Computed values

P substituting for Ni at the coincidence interface of Pnma NiSi(010) with Ta-terminated WC-type TaN(0001), one solute atom per 1.42 nm², matched at 5:19 surface cells, rotated by 7.4°, TaN strained by 3.5% and -3% by r2SCAN (remark: not checked against measurements; an idealized interface, with no sites tried inside the TaN; the host has moments that may be an artifact; the conductor would break within itself first) → free-surface segregation energy from a substitutional site in bulk NiSi (negative if bound) (solute on the NiSi fracture surface) -4.20 eV